Computed values

Compound, Space group, Method, Result
NiC4O4·6H2O, "P21/c, monoclinic", r2SCAN+U+rVV10, avg. Bader charge (Ni) 1.40 e; avg. Bader charge (H) 0.64 e; avg. Bader charge (C) 0.86 e; avg. Bader charge (O) -1.25 e
KHgMnCl5, "C2/c, monoclinic", r2SCAN+U+rVV10, largest local spin moment inside an integration sphere 4.32 Bohr magnetons
Li2VOF4, "Cc, monoclinic", HSE, theoretical energy band gap 3.46 eV
Ca2MgP2, "Cmc21, orthorhombic", r²SCAN, C44 34.7 GPa; C55 44.1 GPa; C66 39.6 GPa